Calculated properties

Compound; Symmetry; Case; Functional; Remark; Result
α-quartz SiO2; P3221; Be on Si's site, net spin 0 μB at charge 0 and 1 μB at charge -1; HISS; "the spin is unsure; this method missed its lab check"; "E(−/0) - E_VBM 3.01 eV; E_CBM - E(−/0) 5.96 eV"
C; Fd-3m; nickel substitutional (NiC); r2SCAN with HSE06 band edges; "such peaks were too low in GaN; this method missed its lab check on levels"; peak photon energy emitted if electron capture by the +1 charge state is radiative 3.22 eV
ZrHfO₄; Cmmm; silicon substitutional on hafnium (SiHf); r²SCAN; this charge state isn't settled; "r_min(Si–O), charge state q = +3 1.67 Å; magnitude of the Si displacement from its lattice site for defect charge +3 0.36 Å; r_min(Si–O), charge state q = +1 1.80 Å; magnitude of the Si displacement from its lattice site for defect charge +1 0.10 Å; r_min(Si–O), charge state q = -2 1.79 Å; magnitude of the Si displacement from its lattice site for defect charge -2 0.01 Å"
chd adsorbed on Co(0001); -; chd: 1,3-cyclohexadiene; r2SCAN+rVV10//rev-vdW-DF2; the same calculation in rev-vdW-DF2 missed its lab check; "adsorption energy, with more negative values meaning stronger binding -1.90 eV; ΔE_f [CH₄(g)/H₂(g) reference] 5.50 eV"
the aqueous cleavage of the Si-O bond of SiF2-O in the ring SiF2O(SiH2O)2 (a cluster model of strained SiO2) by water (helped by H3PO4); -; 3 further explicit waters, etchant at 1 mol/L, associative path; ωB97M-V/C-PCM//B3LYP-D4; this method missed its lab check; "largest free energy barrier at 25 °C measured from the reactants or any preceding minimum 52.3 kJ mol⁻¹; lg(k/s⁻¹) per bond from Eyring theory at 25 °C and c(etchant) = 1 mol/L 3.6"
the aqueous cleavage of the Si-O bond of Si(OSiH3)3-OH (a cluster model of SiO2) by acid hydrolysis with H3O⁺; -; 3 further explicit waters, etchant at 1 mol/L, associative path; LC-ωPBE-D3(BJ)/SMD//B3LYP-D4; "this method missed its lab check; probably too high, as the hydronium must stay beside the bond"; "G(reactant complex) − G(separated reactants) at 25 °C 37.7 kJ mol⁻¹; free energy ΔG of the reaction intermediate referenced to infinitely separated reactants (adduct, 25 °C) 72.3 kJ mol⁻¹; G(TS2) − G(separated reactants) for the Si–O bond-breaking step at 25 °C 78.7 kJ mol⁻¹; ΔG of the product complex vs. separated reactants (25 °C) 38.2 kJ mol⁻¹"
amorphous indium gallium zinc oxide with an atomic ratio of In:Ga:Zn = 5:1:3; -; "O atom (bonded to 4 Zn; 3.13 Å from the defect) at an O vacancy (charge +2; the missing O was bonded to 2 In and 2 Zn; nearest metals Zn at 2.3 Å, In at 2.6 Å, Zn at 2.8 Å, In at 2.8 Å and Ga at 3.1 Å)"; r²SCAN; "not checked against measurements; a learned potential made the glass; includes a lasting rearrangement of the glass; without the cell's charged background, about 0.2 eV higher per unit of positive charge; with the core hole its sign may differ"; "initial-state oxygen 1s core-electron binding energy minus its mean value in the film without defects 0.98 eV; initial-state oxygen 1s core-electron binding energy minus that of the same atom without the defect 0.42 eV"
amorphous InGaO_x (In/Ga = 1/2); -; "Ga atom (neighbours O at 1.80, 1.84, 1.84 and 1.88 Å; nearest metal Ga at 2.95 Å; 2.62 Å from the defect) at interstitial H (charge 0; as H on metal; nearest metals Ga at 2.1 Å, Ga at 2.5 Å, In at 2.5 Å, Ga at 2.6 Å and Ga at 3.1 Å)"; r²SCAN; "a learned potential made the glass; this form is never the stable one in HSE06"; "local s spin magnetization inside the PAW sphere -0.001 electrons; atomic p spin population (PAW sphere) -0.003 electrons; local d spin magnetization in the PAW sphere -0.001 electrons"
CaSi; Cmcm; Ca-rich by 0.2 at.%; PBEsol + dilute-defect thermodynamics; the same calculation in r2SCAN missed its lab check on diffusion in compounds; "apparent activation energy for a-axis diffusion by the Ca vacancy mechanism at 300 °C, vacancy formation plus migration 4.11 eV; effective activation energy for Ca interstitial-mediated diffusion along the a axis at 300 °C (formation + migration) 2.99 eV"
organosilicate glass (SiCOH) with one methyl group to each Si (modelled as Si22C22O33H66); -; reaction Si-O + HBr → Si-Br + H-O of one molecule with one Si-O bond, at one 1.64 Å bond picked for a low transition state, with the attacked Si bonded to O at 1.62, O at 1.64, O at 1.65 and C at 1.84 Å, and the leaving O to 2 Si at an angle of 127° to the bond, with the molecule beside it, before it reacts; r2SCAN+rVV10; the glass is a bond-switching model; "QTAIM charge of the attacked Si center 3.14 e; QTAIM charge of the leaving O atom -1.62 e; Bader charge on the Br atom of the molecule -0.29 e; net atomic charge of the transferred H from Bader analysis 0.26 e"
bare Cu(111); -; "reaction HfCp(NMe2)3 → Hf(C5H5)(NMe2)2* + NMe2* (HfCp(NMe2)3 = (cyclopentadienyl)tris(dimethylamido)hafnium) at a full inhibitor layer of benzotriazole (bound by benzotriazole → C6H4N3* + ½ H2; 4.7 per nm²), less one molecule per cell,, 1.48 nm² cell, gas at 10 Pa"; transition-state theory on rev-vdW-DF2//r2SCAN+rVV10; "not checked against measurements; a surface atom is drawn up, over an unknown barrier; from a constrained structure, not a true saddle; the final products' energy is unknown; the inhibitors move aside, over an unknown barrier; with estimated vibrations"; "log10 of the net rate per site in s⁻¹ at 150 °C, ignoring competing reactions -33.6; log10 of the net rate per site in s⁻¹ at 250 °C, ignoring competing reactions -28.2; log10 of the net rate per site in s⁻¹ at 350 °C, ignoring competing reactions -24.6"
a free-standing (110) film of 7 cation layers cut from cubic (Fm-3m) HfO2; -; bare, held to its symmetry; one-shot HSE06 on r2SCAN+rVV10 orbitals and geometries; not checked against measurements; relative energy of the parent bulk polymorph, referenced to bulk monoclinic P21/c 238.1 meV per cation